DFT results

Si0.5Ge0.5(100)-(2×1), with one H on each dimer atom, etch step (*Si)GeH3 + *Ge-H → *Si + *Ge + GeH4(g) (GeH4 leaving, with a neighbour's H; once the site has reacted with 2 H2), at the Ge that starts bonded to H at 1.53, H at 1.53, H at 1.54 and Si at 2.40 Å, whose 2.40 Å bond breaks, 1.22 nm² cell | r2SCAN+rVV10 (remark: this method missed its lab check on barriers; may include the relief of strain in an etched pit; one random arrangement of the alloy) | reverse activation energy relative to the adsorbed products: 0.54 eV
Si(100)-(2×1) passivated with one Cl per dimer atom (two per dimer), etch step (*Ge)(*Si)(*SiCl)SiCl + Cl(g) → (*Si)(*SiCl)SiCl2 + *Ge• (Cl• breaking the Si-Ge back bond, from the Si side; Ge in place of one of the site's Si neighbours), lateral cell area of 1.18 nm² | r2SCAN+rVV10 (remark: this method missed its lab check on barriers; its electronic state is in doubt; other bonds change too; semilocal DFT tends to lower or remove radicals' barriers; the etchant has already bound at the start; the path was followed in a higher electronic state; the saddle covers only part of the step; the saddle may be that of another motion) | activation energy of the reverse reaction: 1.37 eV
Ge(100)-(2×1) passivated with one Br per dimer atom (two per dimer), etch step F(g) → F (on its neighbour Ge), with none of the surface's bonds parted (the first reaction of F• near the Ge-Ge back bond of (*Ge)2GeBr2; once the site has reacted with 1 Br2), lateral cell area of 1.28 nm² | rev-vdW-DF2//r2SCAN+rVV10 (remark: r2SCAN+rVV10 missed its lab check on barriers; a barrierless path may exist; another bond may react more easily; includes the strain of a crowded layer; its electronic state is in doubt; one ligand starts as a bridge to another atom; semilocal DFT tends to lower or remove radicals' barriers; the etchant has already bound at the start; the saddle covers only part of the step; the saddle may be that of another motion) | activation energy of the reverse reaction: 0.13 eV
bare GaAs(001)-c(4×4) (β structure), reaction NH3(g) → NH2* + H* (dissociative adsorption) at the two atoms of one dimer (bare As and bare As), the block's central dimer, A$_{cell}$ = 1.28 nm² | RPBE//r2SCAN+rVV10 (remark: r2SCAN+rVV10 missed its lab check on barriers; other bonds change too) | activation energy of the reverse reaction: 0.49 eV
clean InAs(111)B-2×2, reaction Sb(CH3)3(g) → Sb(CH3)2* + CH3* (dissociative adsorption) at two atoms of one trimer (bare As and bare As), 1.92 nm² cell | rev-vdW-DF2//r2SCAN+rVV10 (remark: r2SCAN+rVV10 missed its lab check on barriers; other bonds change too) | activation energy of the reverse reaction: 1.81 eV
α-cristobalite SiO$_2$(101) slab with 4.9 single Si–OH groups per square nanometer of surface, reaction O-Zr(NEtMe)3* + N2H4 → O-Zr(NEtMe)2(NHNH2)* + HNEtMe (co-reactant's ligand exchange; following O-H* + Zr(NEtMe)4 → O-Zr(NEtMe)3* + HNEtMe; the grafted Zr is bonded to one O and one OH of the surface), periodic cell with a 1.63 nm² cross section | RPBE//r2SCAN+rVV10 (remark: r2SCAN+rVV10 missed its lab check on barriers; a barrierless path may exist; a higher saddle may lie on the way; a lower path may exist; other bonds change too) | reverse activation energy relative to the adsorbed products: 1.06 eV
a Si dangling bond (backed by three Si) near the interface of HfO2 on Si(001), 0.7 Å into the Si from interface 2, the lower (001) face of Si against HfO2, total charge 0, reaction: Si-H + NH3 → Si-NH2 + H2 | DFT-r2SCAN (remark: one path at one site in one model; an end point may not be fully relaxed; more than one step, with one saddle converged; the products have a lower arrangement; not checked against measurements) | reverse reaction barrier: 1.13 eV
bare Al(111), reaction CoCp2 → Co(C5H5)* + C5H5* (dissociative adsorption), 1.10 nm² cell | r2SCAN+rVV10 (remark: this method missed its lab check on barriers; a higher saddle may lie on the way; the saddle covers only a later part of the step; the saddle covers only part of the step) | activation energy of the reverse reaction: 1.52 eV
m-HfO$_2$($\bar{1}$11), clean surface, etch step *HfF + HF(g) → *HfF-F + H (on 1 O), where F is shared with Hf (HF splitting its H-F bond; once the site has reacted with 1 HF), lateral cell area of 1.31 nm² | RPBE//r2SCAN+rVV10 (remark: not checked against measurements; a higher saddle may lie on the way; the saddle covers only a later part of the step; the saddle covers only part of the step) | activation energy of the reverse reaction: 0.00 eV
amorphous Si3N4 with 4.3 NH2 and 4.3 NH per nm², reaction NH2* + H2S → SH* + NH3 (surface group's replacement), 1.16 nm² cell | r2SCAN+rVV10 (remark: not checked against measurements; a higher saddle may lie on the way; its edge-sharing tetrahedra may be unusually reactive; one patch of a glass that a learned potential made; the by-product is still bonded) | reverse activation energy relative to the adsorbed products: 0.19 eV
oxygen vacancy (V_O) in the vicinity of the GeO$_2$/Ge(001) interface, 1.9 Å into the amorphous GeO2 from interface 1, total charge 0, reaction: Ge-Ge + H2O → Ge-OH + H-Ge | r2SCAN+rVV10 (remark: one path at one site in one model; may include a change elsewhere in the stack; the products have a lower arrangement; not checked against measurements) | reverse reaction barrier: 0.98 eV | energy of the final state relative to the initial state: 0.66 eV
otherwise H-covered GaN(0001), reaction Zn(C2H5)2(g) + NH2* → NH(ZnC2H5)* + C2H6(g) (exchange with a surface group; the two bonds swap partners) at a surface Ga atom, H on three top atoms in four, a neighbouring Ga bears H, 1.05 nm² cell | rev-vdW-DF2//r2SCAN+rVV10 (remark: not checked against measurements; a barrierless path may exist; a higher saddle may lie on the way; the saddle covers only a later part of the step; the saddle covers only part of the step; the surface rearranged as it relaxed) | reverse activation energy from the adsorbed products: 0.42 eV